We ran r²SCAN+rVV10 on a single Cu adatom on Pt(111) under 3% of biaxial compression (remark: the program warned about an electronic state) and found that its minimum adatom–Pt distance in the ground-state adsorption geometry is 2.47 Å, its perpendicular height over the clean surface's highest atom, in the most favorable site is 1.90 Å, its Bader charge q in the most favorable site is 0.42 e, its absolute value of the Hirshfeld-projected spin moment on the adatom, most stable site is 0.00 Bohr magnetons and its energy of the hcp hollow relative to the fcc hollow is 0.051 eV.